Computed values

DFT-PBEsol predicts that ZnRh₂O₄ spinel (remark: doubtful) has an ε∞ (isotropic average) of 9.007 and an orientationally averaged refractive index in the long-wavelength limit of 3.001.
DFT-r2SCAN gives TaWMoSi₆(100) surface in Fmm2, no. 42 (9.1 Å film) a ⟨dNN⟩ of 2.556 angstrom, a geometric slab thickness excluding atomic radii of 6.986 angstrom and a shortest nearest-neighbor distance of 2.493 angstrom.
rigid-ion Morse (force field) gives the (11-20) surface of MgZnO2 in P3m1 (8.2 Å film) a surface energy σ of 1.27 J m⁻².
DFT-PBEsol predicts that NaFeAs in P4/nmm, no. 129 has a formation enthalpy of -0.27 eV atom⁻¹.
rev-vdW-DF2 gives an atomically thin sheet of VSeTe in P3̄m1, no. 164 (3 layers) a magnetic moment of 0.30 μB per atom.
r2SCAN+rVV10 gives the (11-20) surface of Zn2AsBr in R3m (4.0 Å film) a surface energy σ of 0.31 J m⁻².
AM05 predicts that D019 Zr₃Al(0001) surface (10.0 Å film) has a WF of 3.56 eV.
DFT-PBEsol predicts that neutral interstitial hydrogen in dhcp Al (48-atom cell, from the pure elements) (remark: doubtful: it includes the strain energy of another functional's geometry) has a formation enthalpy of 0.57 eV.
DFT-r2SCAN predicts that WGeSi(100) surface in C2/m, no. 12 (12.0 Å film) has a WF of 4.61 eV.
MACE-MPA-0 (machine-learned potential) predicts that Zn4Te3Se in P-43m has a K0 of 48 GPa.
DFT (LDA) predicts that the (110) surface of stishovite (SiO2) in P42/mnm (14.8 Å film) (remark: doubtful: it includes the strain energy of another functional's geometry) has a surface energy σ of 1.67 J m⁻². In experiments on SiO2 (phase not stated), the mean surface energy is 0.287 J/m² (surface free energy in vacuo).
PET-OMAD-S (machine-learned potential) gives a neutral gold-on-platinum antisite defect in PtAu in R3̄m, no. 166 (32-atom cell, Au-rich) a formation enthalpy of 0.15 eV.
HSE06@PBE gives a neutral zirconium-on-germanium antisite defect (site 1 of 2) in HfZrGe₂O₈ in I4̄, no. 82 (24-atom cell) a calculated max. energy gap near EF of 6.164 eV and a calculated highest occupied to lowest unoccupied eigenvalue gap of 6.164 eV.
PET-OMat-S (machine-learned potential) predicts that TiWAl₄(010) surface in Amm2, no. 38 (7.7 Å film) has a surface energy σ of 1.66 J m⁻².
DFT-PBEsol gives hexagonal CdSe(101̄0) surface (14.9 Å film) a surface energy σ of 0.30 J m⁻².
DFT-PBEsol gives BeZnS₂(112̄0) surface in R3m, no. 160 (3.6 Å film) a calculated band-gap energy of 3.74 eV.